First-principles data

crystal  symmetry  system  theory  typical spacing from one zinc atom to the closest other zinc atom [Å]  typical d<sub>NN</sub>(Zn→Al) [Å]  typical spacing from one aluminum atom to the closest other aluminum atom [Å]
cubic Al  Fm-3m  randomly placed Zn atoms on Al sites, N<sub>defects</sub>/N<sub>sites</sub> = 12.0/100  PBEsol  2.82  2.80  2.82